DFT results

compound	space group	case	functional	remark	migration barrier for diffusion in three dimensions (without zero-point energy) [eV]	migration barrier for diffusion in three dimensions (with zero-point energy from r2SCAN) [eV]
titanium disilicide (TiSi2)	Fddd	N_i migration	r2SCAN+rVV10 on rescaled r2SCAN geometries	not checked against measurements	1.01	0.97